Simulation summary

- amorphous indium zinc oxide with an atomic In:Zn ratio of 2:1, O atom (bonded to 2 In and 1 Zn at 1.90 to 2.12 Å), defect-free, quenched sample 2: r2SCAN with semicore states (remark: such values missed their lab check; a learned potential made the glass) ¹⁷O quadrupolar coupling constant C_Q 2.62 MHz
- gas-phase reaction NbO(NMe2)3 → NbO(NMe2)2 + NMe2: a collision-limit estimate on r2SCAN-D4//PBE0-D3(BJ) (remark: not checked against measurements) log₁₀ of the upper-bound high-pressure-limit rate coefficient in s⁻¹ at 200 °C -16.2, log₁₀ of the upper-bound high-pressure-limit rate coefficient in s⁻¹ at 300 °C -9.9, log₁₀ of the upper-bound high-pressure-limit rate coefficient in s⁻¹ at 400 °C -5.5
- a layer of atomic O on the Si-terminated C54-TiSi2(111) surface, axes a < b < c, 10.3 O atoms/nm²: BEEF-vdW on rescaled rev-vdW-DF2 geometries (remark: the same calculation in rev-vdW-DF2 missed its lab check on pure metals; the clean surface is partly reconstructed; metastable, as a structure with one of the layer's atoms under the surface lies lower) mean adsorption energy per O atom (O taken from gaseous H2O minus H2, negative if exothermic) -1.18 eV
- diamond-cubic Ge (Fd-3m), Cr on Ge's site, in its lowest form at each charge: HSE06 (remark: a doubtful electronic state; a charge isn't stable at this strain) thermodynamic transition level ε(-1/-2) relative to the valence band maximum at a hydrostatic volumetric strain of +1.5% 0.721 eV, (-1/-2) transition level above the valence band maximum under -2% biaxial (001) in-plane strain, for the lowest-energy orientation 0.755 eV, (-1/-2) transition level above the valence band maximum under +2% biaxial (001) in-plane strain, for the lowest-energy orientation 0.461 eV, defect level E(-1/-2) − Ev in the most stable orientation, uniaxially stressed along [110] to -1% strain 0.686 eV, defect level E(-1/-2) − Ev in the most stable orientation, uniaxially stressed along [110] to +1% strain 0.720 eV
- TiCl4 adsorbed on chlorinated α-Al2O3(0001), with 5.1 terminal Cl and 5.1 bridging OH per nm², coverage 0.73 per nm², intact: r2SCAN+rVV10 shortest adsorbate-surface Cl···Cl contact (non-bonded) 3.71 Å, largest-magnitude change in Ti-Cl bond length on adsorption (signed) 0.001 Å
- amorphous In-Zn oxide (In:Zn = 1:5), Zn atom (bonded to 4 O; 3.79 Å from the defect) at an O vacancy (charge +2; the missing O was bonded to 4 Zn; nearest metals Zn at 2.0 Å, Zn at 2.4 Å, Zn at 2.4 Å, Zn at 2.5 Å and Zn at 3.2 Å): HSE06 on r2SCAN geometries (remark: such values missed their lab check; a learned potential made the glass; includes a lasting rearrangement of the glass) nuclear quadrupole coupling constant C_Q of ⁶⁷Zn 16.9 MHz
- clean RuAl(110) slab, C atom (in C2H5; bonded to 3 H and C, and to Ru of the surface) of reacted ZnEt2 (split into C2H5Zn (on Ru) and C2H5 (on Ru)), coverage 1.00 per nm²: RPBE ΔSCF on r2SCAN+rVV10 geometries (remark: not checked against measurements; other products may be lower) C 1s binding energy shift relative to C bonded to 3 H and C in gas-phase diethylzinc, after adding the work function of the adsorbate-free surface -0.64 eV
- Hf (P6_3/mmc, hexagonal), Ru interstitial (Ru_i): r²SCAN Ru site moment, m(Ru) 0.0 Bohr magnetons, relaxation volume 19.8 Å3, minimum Ru-Hf distance 2.33 Å
- surface reaction BO(ads) → B(ads) + O(ads) on Rh(211): RPBE//rev-vdW-DF2 activation barrier relative to the adsorbed reactant 1.71 eV
- a-Si2N2O (NH2: 1.7 nm⁻², OH: 3.4 nm⁻², NH: 3.4 nm⁻²), reaction N-H* + BCl3 → N-BCl2* + HCl, 1.18 nm² cell: ωB97M-V//r2SCAN+rVV10 (remark: r2SCAN+rVV10 missed its lab check on barriers; includes a surface proton's move; its edge-sharing tetrahedra may be unusually reactive; one patch of a glass that a learned potential made; the slab has a lower form) activation barrier from the adsorbed state 0.80 eV
- H_fcc/Ru(0001) at θ_H = 1, C atom (in C3H7O; bonded to H, O and 2 C) of reacted acetone (turned into C3H7O (with H from the slab, on Ru)), coverage 0.99 per nm²: PBEsol ΔSCF on r2SCAN+rVV10 geometries (remark: not checked against measurements; other products may be lower) core-level C 1s binding-energy shift (relative to C bonded to O and 2 C in gaseous acetone, after adding the adsorbate-free surface's work function) -2.51 eV
- Si(001)-(2×1), bare except at the reaction site, reaction Cl* + H* → HCl(g) (recombinative desorption) at facing atoms of two dimer rows (Si-Cl and Si-H), 2.36 nm² cell: HSE06-D3(BJ)//r2SCAN+rVV10 (remark: not checked against measurements; a state with two lone dangling bonds may have a lower, spin-polarized form) ΔE to the non-interacting products (reaction energy) 2.60 eV, energy of reaction to the adsorbed products (desorption not included) 2.15 eV, desorption energy of the gas-phase product 0.45 eV
- neutral Si atom interacting with a neutral Ir atom in vacuum, lowest electronic state found, relative to the separate atoms: scalar-relativistic r2SCAN (remark: not checked against measurements) pair potential V(r) at r = 0.6 Å 845.1 eV, pair potential V(r) at r = 0.7 Å 498.2 eV, pair potential V(r) at r = 0.8 Å 304.7 eV
- W-substituted beta-Ga2O3 (C2/m, Ga-site fraction 2.5%, dopant concentration 9.5×10²⁰ cm⁻³), periodic array of neutral dopants, site beside 6 O, at the undoped r2SCAN lattice, no spin-orbit coupling: TASK on r2SCAN geometries (remark: not checked against measurements) calculated mean energy of the lowest majority-spin W d level in the gap (above the valence band edge) 3.33 eV, calculated bottom of the lowest majority-spin W d level in the gap (above the valence band edge) 3.32 eV, calculated top of the lowest majority-spin W d level in the gap (above the valence band edge) 3.33 eV, filling of the lowest majority-spin W d level in the gap 100 %, share on W of the lowest majority-spin W d level in the gap 81 %
- the gas-phase dissociative electron attachment e⁻ + ZnMe(NMe2) → Zn(NMe2)⁻ + CH3: ωB97M-V//ωB97X-D3(BJ) (remark: not checked against measurements) thermochemical threshold at 0 K 1.85 eV
- a-InGaZnO4, O atom (neighbours Zn at 1.90 Å (which has 3 O), Zn at 2.00 Å (4 O), In at 2.17 Å (5 O); 2.03 Å from the defect) at an O vacancy (charge +2; the missing O was bonded to 1 In and 3 Zn; nearest metals Zn at 2.2 Å, In at 2.2 Å, Zn at 2.4 Å, Zn at 2.5 Å and Zn at 3.3 Å), 1 eV broadening, energy scale calibrated to ZnO's measured peak: LAK with a full core hole on r2SCAN geometries (remark: not checked against measurements; a learned potential made the glass) maximum cross-section σ_max of the 1st of 3 O K-edge absorption peaks 1.23 Mb, oxygen K-edge photoabsorption cross section at peak 2 of 3 0.69 Mb, maximum cross-section of the 3rd of 3 peaks in the O K-edge absorption spectrum 0.37 Mb